Computed values

r2SCAN run on tetragonal KTlSe2 (#140) finished: mean atomic volume = 30 A^3/atom
PET-OMat-S (machine-learned potential) run on tetragonal Ti5Zn4Ga (#123) finished: mean atomic volume = 16 A^3/atom